Task: estimate the rev-vdW-DF2 result for SiBrI2(ads) → SiI2(ads) + Br(ads) on Si-terminated Mo3Si(110) (remark: this method missed its lab check).
Answer: activation energy from the adsorbed reactant 0.42 eV